We ran DD-PBE0 on HSE06 geometries on the Y–F complex (Y_Hf–F_O) in ZrHfO4 [Pc, #7] (polar orthorhombic phase, Hf and Zr in alternate (001) planes, charge -1, spin 1/2, on the O site with 1 Hf and 2 Zr at a mean 2.11 Å, about C1 symmetry, nucleus: O with 2 Zr at 2.03 to 2.22 Å, 1 Hf at 2.11 Å and 1 Y at 3.00 Å, 2.22 Å from the atom with the most spin) (remark: this charge is never the stable one) and found that its isotropic ¹⁷O hyperfine coupling a is -4.27 MHz, its axial ¹⁷O hyperfine coupling b (A∥ = a + 2b) is -4.27 MHz, its quadrupole coupling eQVzz/h of ¹⁷O is 1.47 MHz and its net spin on the atom (in its Voronoi cell) is 0.058 electrons.
When the O–O complex (O_N–O_N) in h-BN [P63/mmc, #194] (at the measured lattice, charge -1, spin 1/2, about C1 symmetry, nucleus: O with 2 B at 1.40 to 1.41 Å, part of the defect, 1.41 Å from the atom with the most spin) is calculated with DD-PBE0 on HSE06 geometries, the isotropic ¹⁷O hyperfine coupling a is -13.0 MHz, the axial ¹⁷O hyperfine coupling b (A∥ = a + 2b) is -14.6 MHz, the quadrupole coupling eQVzz/h of ¹⁷O is 6.34 MHz and the net spin on the atom (in its Voronoi cell) is 0.077 electrons.
We ran DD-PBE0 on HSE06 geometries on the Zr–N complex (Zr_Hf–N_O) in monoclinic HfO2 (charge +2, spin 1/2, on the O site with 3 Hf at a mean 2.08 Å, about C1 symmetry, nucleus: O with 1 N at 1.38 Å, 2 Hf at 2.26 to 2.28 Å and 1 Zr at 2.28 Å, 1.38 Å from the atom with the most spin) and found that its isotropic ¹⁷O hyperfine coupling a is -12.6 MHz, its axial ¹⁷O hyperfine coupling b (A∥ = a + 2b) is -22.3 MHz, its quadrupole coupling eQVzz/h of ¹⁷O is -11.6 MHz and its net spin on the atom (in its Voronoi cell) is 0.120 electrons.
When a La dopant on a Zr site (La_Zr) in monoclinic ZrO2 [P21/c, #14] (charge +2, spin 3/2, about C1 symmetry, nucleus: O with 3 Zr at 2.09 to 2.27 Å and 1 O at 2.31 Å, 8.04 Å from the atom with the most spin) is calculated with DD-PBE0 on HSE06 geometries (remark: a lower, rearranged state exists), the isotropic ¹⁷O hyperfine coupling a is -16.8 MHz, the axial ¹⁷O hyperfine coupling b (A∥ = a + 2b) is -22.3 MHz, the quadrupole coupling eQVzz/h of ¹⁷O is -6.99 MHz and the net spin on the atom (in its Voronoi cell) is 0.424 electrons.
We ran hybrid DFT (HSE06) on the Li–Fe complex (Li_Ga–Fe_Ga) in beta-Ga2O3 [C2/m, #12] (charge -2, spin 5/2, on the Ga site with 6 O at a mean 2.00 Å and the Ga site with 6 O at a mean 2.00 Å, about C1 symmetry, nucleus: O with 1 Ga at 1.79 Å, 1 Fe at 1.86 Å and 1 Li at 2.06 Å, 1.86 Å from the atom with the most spin) and found that its isotropic ¹⁷O hyperfine coupling a is -15.4 MHz, its axial ¹⁷O hyperfine coupling b (A∥ = a + 2b) is -2.16 MHz, its quadrupole coupling eQVzz/h of ¹⁷O is -4.13 MHz, its field-gradient asymmetry η is 0.37, its net spin on the atom (in its Voronoi cell) is 0.224 electrons and its net s spin on the atom (in its PAW sphere) is 0.010 electrons.
We ran r2SCAN on HSE06 geometries on the Cl–Ca complex (Cl_O–Ca_Al) in α-Al2O3 (charge +1, spin 1/2, about C1 symmetry, nucleus: O with 3 Al at 1.85 to 1.94 Å, 1 Ca at 2.09 Å and 1 O at 2.09 Å, 2.09 Å from the atom with the most spin) (remark: in a test radical the isotropic part was over 25% off the all-electron value) and found that its isotropic ¹⁷O hyperfine coupling a is -93.9 MHz and its axial ¹⁷O hyperfine coupling b (A∥ = a + 2b) is -65.1 MHz.
We ran DD-PBE0 on HSE06 geometries on a Li dopant on a Mg site (Li_Mg) in B1 MgO (charge +1, spin 1, about Cs symmetry, nucleus: O with 6 Mg at 2.08 to 2.14 Å, 2.95 Å from the atom with the most spin, mean of 2 alike) (remark: HSE06, which gave the structure, may spread the hole too far) and found that its isotropic ¹⁷O hyperfine coupling a is -1.57 MHz, its axial ¹⁷O hyperfine coupling b (A∥ = a + 2b) is -3.24 MHz, its quadrupole coupling eQVzz/h of ¹⁷O is -0.99 MHz and its net spin on the atom (in its Voronoi cell) is 0.035 electrons.
When a Si vacancy (V_Si) in zircon-type HfSiO4 (charge +2, spin 2, about Cs symmetry, nucleus: O with 1 O at 1.32 Å and 1 Hf at 2.27 Å, 6.44 Å from the atom with the most spin) is calculated with DD-PBE0 on HSE06 geometries (remark: a lower, rearranged state exists; the state is in doubt), the isotropic ¹⁷O hyperfine coupling a is -13.3 MHz, the axial ¹⁷O hyperfine coupling b (A∥ = a + 2b) is -23.9 MHz and the net spin on the atom (in its Voronoi cell) is 0.554 electrons.